First-principles data

Ba4La3YTe8 (R-3m)
functional: PBEsol
density of states within about 0.4 eV of the Fermi energy: 0.512 states/eV per atom

tetragonal CsZn4As3 (P4/mmm)
functional: PBEsol
density of states within about 0.4 eV of the Fermi energy: 0.083 states/eV per atom

MgRh<sub>3</sub>Zn<sub>2</sub>O<sub>8</sub> (R-3m, no. 166), neutral O-site vacancy (VO) (next to 3 Rh and 1 Zn), 28-atom supercell
functional: HSE06
remark: doubtful: the run may have ended in a false, metastable or unconverged electronic or spin state
density of states within about 0.4 eV of the Fermi energy: 0.284 states/eV per atom

Pt7NiSi8 (Pm)
functional: HSE06
density of states within about 0.4 eV of the Fermi energy: 0.200 states/eV per atom